Computed values

At the r2SCAN on r2SCAN+rVV10 geometries level, an O atom (in C2H4O2; bonded to H and C; donating an H bond to O) of reacted acetic acid (turned into C3H7O2 (with CH3 from the slab, on Si)) on amorphous SiO2 with 4.1 Si-CH3 per nm² (coverage 0.69 per nm²) (remark: one small patch, and a learned potential made the glass; other products may be lower) shows a Q_Bader of O (ground state) of -1.22 e, an O Bader charge (core-hole state, incl. hole charge) of -0.77 e and a change in adsorbate Bader electron population from the ground state to the core-hole state (overestimates electron transfer) of 0.28.

At the r2SCAN on r2SCAN+rVV10 geometries level, an O atom (in C2F3O2; bonded to C; accepting an H bond from O) of reacted CF3COOH (split into C2F3O2 (on Al) and H (on O)) on clean α-Al₂O₃(0001) slab (coverage 0.73 per nm²) (remark: other products may be lower) shows a Q_Bader of O (ground state) of -1.19 e.

According to r²SCAN, interstitial C in monoclinic HfO2 (space group P21/c) (charge +2, atom: O with 1 C at 1.32 Å and 3 Hf at 2.25 to 2.49 Å, 1.3 Å from the defect) has a QTAIM atomic charge of O in the ground state of -1.31 e and a change in O Bader charge relative to the perfect crystal of -0.02 e.